When TlFeS2 in I-4m2 is calculated with r2SCAN+rVV10, the electron density-of-states effective mass is 1.78 m_0, the minimum directional electron effective mass is 1.17 m_0, the heaviest principal electron mass is 7.37 m_0, the interband spacing to the next-higher band at the electron band edge is 0.21 eV, the hole DOS mass is 2.81 m_0 and the lowest hole effective mass in any crystal direction is 0.76 m_0. When PdGeSb in P213 is calculated with r2SCAN meta-GGA, the ΔE_f is -0.2 eV atom⁻¹. We ran r2SCAN meta-GGA on CaNiBN in P4/nmm and found that its electrical resistivity of a square nanowire 8 nm wide at 300 K (r2SCAN) is 55.7 uOhm cm. When KLaSnSe₃ in Pnma is calculated with HSE06 hybrid DFT, the magnetic moment per atom is 0.0 μ_B/atom.